r2SCAN+rVV10 gives RbHg₂Cl₅ [P2₁/m, monoclinic] a volume of 28 Å³/atom. r²SCAN gives LaPdAs [P6₃/mmc, hexagonal] a volume of 22 Å³/atom. r²SCAN predicts that Cu₃V₄Se₈ [Cm, monoclinic] has a volume of 20 Å³/atom. r2SCAN+U+rVV10 gives Cs₂RbVCl₆ [Fm3̄m, cubic] a volume of 32 Å³/atom. r²SCAN gives PdIr₂S₄ [Pnma, orthorhombic] a volume of 17 Å³/atom. r2SCAN+rVV10 predicts that K₂Au₂UTe₄ [C2/m, monoclinic] has a volume of 31 Å³/atom. r²SCAN gives Mg₆GaSn₂ [Immm, orthorhombic] a volume of 25 Å³/atom. r²SCAN predicts that Zr₂Zn₂Ga [C2/m, monoclinic] has a volume of 18 Å³/atom.